Calculated properties

Formula & Case & Functional & Remark & Result \\
\hline
bare Ru(0001) & bis(cyclopentadienyl)dimethylhafnium adsorbed on a full inhibitor layer of butanethiol (bound by BuSH → C4H9S* + ½ H2; 5.7 per nm²), less one molecule per cell,, 1.57 nm² cell & optB88-vdW//r²SCAN+rVV10 & not checked against measurements & molecular E$_{ads}$, negative for exothermic adsorption -0.89 eV \\
hydroxylated wurtzite ZnO(0001), with 5.6 bridging OH per nm² & reaction Ru(EtCp)2 → Ru(EtCp)* + EtCp* (Ru(EtCp)2 = bis(ethylcyclopentadienyl)ruthenium) at a full inhibitor layer of aniline (bound by aniline + OH* → C6H6N* + H2O; 4.9 per nm²), 1.44 nm² cell, gas at 10 Pa & transition-state theory on optB88-vdW//r²SCAN+rVV10 & not checked against measurements; from a constrained structure, not a true saddle; the final products' energy is unknown; the polar slab has an unscreened field; with estimated vibrations & log₁₀ of the net reaction rate per surface site (s⁻¹) at 150 °C, side reactions ignored -104.6; log₁₀ of the net reaction rate per surface site (s⁻¹) at 250 °C, side reactions ignored -84.7; log₁₀ of the net reaction rate per surface site (s⁻¹) at 350 °C, side reactions ignored -71.2 \\
amorphous HfO$_2$ surface bearing 6.7 OH groups per nm² & reaction [C7H7N]H* + Hf(NMe2)4 → [C7H7N]Hf(NMe2)3* + HNMe2 (Hf(NMe2)4 = tetrakis(dimethylamido)hafnium) at a full inhibitor layer of p-toluidine (bound by toluidine + OH* → C7H8N* + H2O; 4.2 per nm²), 1.19 nm² supercell, gas pressure 10 Pa & transition-state theory on optB88-vdW//r²SCAN+rVV10 & not checked against measurements; from a constrained structure, not a true saddle; one patch of a glass that a learned potential made; with estimated vibrations & decadic logarithm of the rate coefficient in s⁻¹ for reaction out of the adsorbed state at 250 °C -38.1 \\
bare (110) face of tungsten & reaction [C4H9S]* + SiH3(NSi2H6) → NSi2H6* + [C4H9S]SiH3 at a full inhibitor layer of butanethiol (bound by BuSH → C4H9S* + ½ H2; 6.1 per nm²), less one molecule per cell,, 1.48 nm² surface unit cell & rev-vdW-DF2//r²SCAN+rVV10 & not checked against measurements; other bonds change too; the reference layer relaxed to a lower form & reaction energy with the products still adsorbed, referenced to the separated reactants -0.62 eV; overall energy change of reaction from isolated reactants to isolated products -1.25 eV \\
bare TiN(100) & reaction [C8H17S]* + MoO2Cl2 → Cl* + [C8H17S]MoO2Cl* at a full inhibitor layer of 1-octanethiol (bound by OctSH → C8H17S* + ½ H2; 5.6 per nm²), less one molecule per cell,, 1.78 nm² cell, gas at 10 Pa & transition-state theory on optB88-vdW//r²SCAN+rVV10 & not checked against measurements; from a constrained structure, not a true saddle; the reference layer relaxed to a lower form; the top may be a constrained point on the way into the layer; the top of the way in, as none of the reaction's own was located; with estimated vibrations & Arrhenius parameter E$_a$ for the rate constant from the adsorbed state at 400 °C 0.56 eV; decadic logarithm of the rate coefficient in s⁻¹ for reaction out of the adsorbed state at 400 °C 8.0; log10 of the reaction probability at 400 °C -5.3 \\
bare (111) face of platinum & HfCl4 adsorbed on a full inhibitor layer of butylphosphonic acid (bound by BuPO3H2 → PC4H10O3* + ½ H2; 4.8 per nm²), 1.67 nm² surface unit cell & r²SCAN+rVV10 & not checked against measurements; includes a rearrangement of the surface & molecular E$_{ads}$, negative for exothermic adsorption -0.97 eV \\
amorphous SiO$_2$ surface bearing 4.1 OH groups per nm² & reaction O-[C3H9Si]* + GaMe3 → O-GaMe2* + [C3H9Si]Me (GaMe3 = trimethylgallium) at a full inhibitor layer of (dimethylamino)trimethylsilane (bound by SiMe3(NMe2) + H* → SiC3H9* + C2H7N; 2.8 per nm²), 1.45 nm² supercell, gas pressure 10 Pa & transition-state theory on optB88-vdW//r²SCAN+rVV10 & not checked against measurements; one patch of a glass that a learned potential made; the slab has a lower form; with estimated vibrations & log₁₀ of the net reaction rate per surface site (s⁻¹) at 150 °C, side reactions ignored -22.6; log₁₀ of the net reaction rate per surface site (s⁻¹) at 250 °C, side reactions ignored -18.8; log₁₀ of the net reaction rate per surface site (s⁻¹) at 350 °C, side reactions ignored -16.3 \\
wz-CoO(0001) with 5.7 bridging OH nm⁻², as a model of the native oxide on cobalt & reaction [C4H9O3P]* + Ru(tmm)(CO)3 → [C4H9O3P]Ru(tmm)(CO)2* + CO (Ru(tmm)(CO)3 = tricarbonyl(trimethylenemethane)ruthenium) at a full inhibitor layer of butylphosphonic acid (bound by BuPO3H2 → PC4H10O3* + H*; 2.8 per nm²), less one molecule per cell,, 1.40 nm² surface unit cell & HSE06-D3(BJ)//r²SCAN+rVV10 & not checked against measurements; an unconfirmed saddle & transition-state energy relative to the separated reactants 1.05 eV; barrier height measured from the adsorbed state 2.04 eV \\
amorphous Al2O3 with 7.2 OH per nm² & reaction MoCl5 → MoCl4* + Cl* at a full inhibitor layer of 1,2-ethanedithiol (bound by ethanedithiol + OH* → C2H5S2* + H2O; 2.7 per nm²), 1.11 nm² cell & r²SCAN+rVV10 & not checked against measurements; from a constrained structure, not a true saddle; one patch of a glass that a learned potential made; the slab has a lower form & transition-state energy relative to the separated reactants -0.11 eV; barrier height measured from the adsorbed state 1.23 eV; transition-state energy difference between the inhibited and uninhibited surfaces (inhibited − uninhibited, each at its best site) 1.65 eV \\
bare (111) face of copper & reaction [C4H9S]* + Hf(MeCp)2Me2 → Me* + [C4H9S]Hf(MeCp)2Me (Hf(MeCp)2Me2 = dimethylbis(methylcyclopentadienyl)hafnium) at a full inhibitor layer of butanethiol (bound by BuSH → C4H9S* + ½ H2; 6.1 per nm²), less one molecule per cell,, 1.48 nm² surface unit cell & optB88-vdW//r²SCAN+rVV10 & not checked against measurements; an inhibitor lifts off the surface, over an unknown barrier; from a constrained structure, not a true saddle & transition-state energy relative to the separated reactants 3.02 eV; barrier height measured from the adsorbed state 3.93 eV \\
bare (110) face of molybdenum & (tert-butylimido)tris(dimethylamido)tantalum adsorbed on a full inhibitor layer of aniline (bound by aniline → C6H6N* + ½ H2; 2.6 per nm²), less one molecule per cell,, 1.54 nm² surface unit cell & r²SCAN+rVV10 & its electronic state is in doubt & minimum H(molecule)–Mo(surface) distance 2.82 Å; z(Ta, precursor) − z(top heavy atom, undisturbed layer) 3.4 Å; adsorbate net charge from Bader analysis -0.05 e \\
4H-SiC(0001), with one OH on each top Si atom & reaction Mo(PhEt)2 → Mo(PhEt)* + PhEt (Mo(PhEt)2 = bis(ethylbenzene)molybdenum), 0.98 nm² cell & optB88-vdW//r²SCAN+rVV10 & r2SCAN+rVV10 missed its lab check on barriers; a lower path may exist; an electron probably moves on adsorption; crowded by its periodic images; on the hexagonally stacked one of this polytype's two terraces; the path was followed in a higher electronic state; the saddle covers only part of the step; the saddle may be that of another motion & barrier height measured from the adsorbed state 2.21 eV \\
amorphous Si3N4 with 4.3 NH2 and 4.3 NH per nm² & reaction N-H* + SiHCl3 → N-SiHCl2* + HCl, 1.16 nm² cell & ωB97M-V//r²SCAN+rVV10 & r2SCAN+rVV10 missed its lab check on barriers; a lower path may exist; an adduct forms first, over the path's highest saddle; its edge-sharing tetrahedra may be unusually reactive; one patch of a glass that a learned potential made; the slab has a lower form & transition-state energy (relative to the separated reactants, after an earlier step) -0.33 eV; transition-state energy of an earlier step on adsorption (relative to the separated reactants) -0.27 eV \\
disordered RuO2 layer on Ru(0001), with 3.8 OH per nm² (a model of ruthenium's native oxide) & reaction C4H12NSi* + H2 → C4H13NSi + H* at a full inhibitor layer of bis(dimethylamino)dimethylsilane (bound by SiMe2(NMe2)2 + H* → SiC4H12N* + C2H7N; 1.9 per nm²), 1.57 nm² cell, gas at 10 Pa & transition-state theory on rev-vdW-DF2//r²SCAN+rVV10 & r2SCAN+rVV10 missed its lab check on layers' densities and losses; its electronic state is in doubt; one patch of a glass that a learned potential made; the loss may only thin the layer; the reference surface relaxed to a lower form; with estimated vibrations & log₁₀ of the net reaction rate per surface site (s⁻¹) at 150 °C, side reactions ignored -19.5; log₁₀ of the net reaction rate per surface site (s⁻¹) at 250 °C, side reactions ignored -15.1; log₁₀ of the net reaction rate per surface site (s⁻¹) at 350 °C, side reactions ignored -12.1; log₁₀ of the net reaction rate per surface site (s⁻¹) at 450 °C, side reactions ignored -9.9 \\